WTaN2(11-20) slab in P3m1, slab thickness = 7.7 Å; DFT (PBEsol); DOS within ~0.2 eV of E_F 0.426 states/eV per atom